{"formula": "Ru2Fe4CoNi5", "sg": "I4mm, tetragonal", "xc": "r²SCAN", "remark": "doubtful: it includes the strain energy of another functional's geometry", "energy of mixing from RuFe2Ni3 and RuFe2Co3 in the P4/mmm structure [meV/atom]": 17.98}